* single Cl atom adsorbed on the pristine β-Si$_3$N$_4$(0001) surface: HSE06+D3(BJ)//r2SCAN+rVV10 (remark: not checked against measurements; the adatom is metastable, as it's lower once it enters or rearranges the surface; the surface is metastable, as it has a lower form) adsorption energy relative to the free atom (negative = bound) -3.167 eV
* a-InGaO (In:Ga = 1:2), H atom (neighbours Ga at 1.67 Å (which has 3 O), Ga at 1.69 Å (3 O); nearest O at 2.50 and 2.61 Å) at an O vacancy holding one H (charge +1; as H on metal; the missing O was bonded to 2 Ga; nearest metals Ga at 1.8 Å, Ga at 2.0 Å, Ga at 2.7 Å, In at 3.3 Å and In at 3.6 Å): HSE06 on r2SCAN geometries (remark: such values missed their lab check, which had only other elements; a learned potential made the glass) ²H quadrupolar coupling constant (C_Q) 0.090 MHz, asymmetry η$_Q$ of the quadrupole coupling tensor 0.24
* alpha-Al$_2$O$_3$, aluminum-site lanthanum adjacent to oxygen-site chlorine, 0 charge state, S = 1/2, symmetry close to C1: PBEsol on HSE06 geometries (remark: this charge is never the stable one) spin population summed over all Al atoms 0.32 electrons, spin population summed over all Cl atoms 0.04 electrons, spin population summed over all La atoms 0.24 electrons, spin population summed over all O atoms 0.41 electrons
* clean Ru(0001), ordered monolayer of the phosphonic acid C6H2F5O3P (R-PO(OH)2 → RPO3H* + ½ H2, R = pentafluorophenyl), 3.97 × 10¹⁴ molecules/cm², 2 per cell: optB88-vdW on rev-vdW-DF2 geometries (remark: this kind of calculation missed its lab check; such changes were mostly too negative; noisy by about 0.05 eV) work function shift relative to the uncoated surface -0.69 eV